Calculated properties

AgAuTlBiCl6 in R3, No. 146 by LDA (remark: doubtful: it includes the strain energy of another functional's geometry) -> mixing energy relative to Ag2TlBiCl6 and Au2TlBiCl6 in the R3 structure -19.95 meV per atom
MgFe2O3 in C2/m, at 4.5 GPa by r²SCAN (remark: not the ground state) -> frequency of the highest optical mode at Γ in the computed cell 551.2 cm-1, largest on-site spin moment 3.480 μ_B